Simulation summary

Q: What does optB88-vdW give for C2HgN2 (I-42d)?
A: The average electron effective mass is 1.37 m_e.

Q: What does r2SCAN+D3(BJ) give for C₁₈H₁₄O₂Se₂ (#2) (+0.75% (010) biaxial strain)?
A: The strain energy Es is 0.068 meV per atom and the mean in-plane stress σ∥ (positive = tensile) is 0.144 GPa.

Task: estimate the DFT-PBEsol result for CoFe₂ (#63) (remark: doubtful).
Answer: electronic density of states near the Fermi level (within about 0.2 eV) 1.252 states/eV per atom, spin polarization around the Fermi energy -2.90 %, arithmetic mean of the Voigt and Reuss shear moduli 156.3 GPa, Young's modulus (Voigt–Reuss–Hill average) 396.5 GPa, max. atomic spin moment ms 1.638 μ_B and ν (Hill average) 0.268

Q: What does PET-MAD-S 1.6 (machine-learned potential) give for SeTi₂ (#194)?
A: The arithmetic mean of the Voigt and Reuss shear moduli is 69.62 GPa, the Young's modulus (Voigt–Reuss–Hill average) is 173.4 GPa, the C11 is 176.7 GPa, the C12 is 66.28 GPa, the C13 is 73.25 GPa and the C33 is 260.3 GPa.

Task: estimate the DFT-HSE06 result for FeMn₂Pd₉ (#164).
Answer: magnetic moment per atom 1.22 μB per atom

Q: What does vdW-DF2 give for INU (#129) (remark: doubtful)?
A: The electronic density of states near the Fermi level (within about 0.2 eV) is 1.162 states/eV per atom and the spin polarization around the Fermi energy is 100 %.

Q: What does DFT-PBEsol give for Ta₄VW (#99)?
A: The mean atomic volume is 16.6 Å3/atom.

Task: estimate the DFT-PBEsol result for Na₄O₅Te (#79) (+0.5% (110) biaxial strain).
Answer: strain energy Es 0.196 meV per atom and mean in-plane stress σ∥ (positive = tensile) 0.479 GPa

Q: What does r2SCAN+D3(BJ) give for STaTe₃Zr (#156)?
A: The electronic density of states near the Fermi level (within about 0.2 eV) is 0.611 states/eV per atom.

Q: What does r2SCAN+rVV10 give for SnZrSe4 (C2/m)?
A: The electronic density of states near the Fermi level (within about 0.2 eV) is 0.189 states/eV per atom.

Q: What does DFT-PBEsol give for Bi₄LiO₁₄Ta₃ (#15)?
A: The shear sound speed (polycrystalline) is 2.789 km s⁻¹ and the Debye temperature from elastic wave velocities is 388.8 K.

Q: What does DFT-HSE06 give for Ta3Pd (Cmmm)?
A: The electronic density of states near the Fermi level (within about 0.2 eV) is 0.795 states/eV per atom, the average Fermi velocity is 4.574 10⁵ m/s, the arithmetic mean of the Voigt and Reuss shear moduli is 46.68 GPa, the Young's modulus (Voigt–Reuss–Hill average) is 130.3 GPa, the ν (Hill average) is 0.396 and the speed of sound (longitudinal, polycrystalline) is 4.148 km s⁻¹.

Q: What does PBEsol+DMFT give for GaInNNi₆ (#119)?
A: The highest long-lived on-site d-electron moment in the paramagnetic (PM) phase is 0.070 μ_B, the largest unscreened (instantaneous) d-shell local moment is 1.032 μ_B and the quasiparticle mass enhancement factor m*/mb is 1.437.

Task: estimate the DFT (LDA) result for GeNiTa (#62).
Answer: calculated energy gap 0.00 eV

Task: estimate the DFT-PBEsol result for O₇PbSi₂Zr (#5).
Answer: formation enthalpy -2.75 eV atom⁻¹

Task: estimate the DFT-PBEsol result for BrI₂Li₃ (#44).
Answer: arithmetic mean of the Voigt and Reuss shear moduli 5.23 GPa, Young's modulus (Voigt–Reuss–Hill average) 14.29 GPa, ν (Hill average) 0.364, speed of sound (longitudinal, polycrystalline) 2.702 km s⁻¹ and shear sound speed (polycrystalline) 1.247 km s⁻¹